monoclinic ZrO2, Cu_Zr, charge -2, spin 1/2, about C1 symmetry, nucleus: Zr with 7 O at 1.99 to 2.29 Å, 3.75 Å from the atom with the most spin / DD-PBE0 on HSE06 geometries (remark: hardly checked against measurements for such a metal; the isotropic part is numerically unsure by about 3 MHz; the isotropic part lacks core polarization) / isotropic component of the ⁹¹Zr hyperfine tensor -4.60 MHz
ZrHfO4 [Pc], H_i, polar orthorhombic phase, Hf and Zr in alternate (001) planes, charge 0, spin 1/2, about C1 symmetry, nucleus: Zr with 7 O at 2.05 to 2.25 Å, 3.53 Å from the atom with the most spin / HSE06 (remark: hardly checked against measurements for such a metal; this charge is never the stable one; much of the isotropic part may be the PAW potential's error; the isotropic part is numerically unsure by about 3 MHz; the orbital term is left out, and may be large; the isotropic part lacks core polarization) / isotropic component of the ⁹¹Zr hyperfine tensor -12.4 MHz